Ag₁₄ZnSn [Amm2, No. 38] | r2SCAN | ΔE_f 0.0 eV per atom
CuSbSe [Pnma, No. 62] | r2SCAN | ΔE_f -0.2 eV per atom
Na₃Li₈CuAl₁₂O₂₄ [P3̄m1, No. 164] | HSE06 | ΔE_f -2.7 eV per atom
C49 titanium digermanide | r2SCAN | ΔE_f -0.4 eV per atom
TlYS2 [R-3m] | HSE06+D3 | ΔE_f -1.7 eV per atom
TlIn₂GaO₄(OH)₄ [P2₁, No. 4] | HSE06+D3 | ΔE_f -1.4 eV per atom
Nb₃WIr₂Pt₆ [Amm2, No. 38] | r2SCAN | ΔE_f -0.6 eV per atom
SrNdGaO₄ [I4mm, No. 107] | r2SCAN | ΔE_f -3.0 eV per atom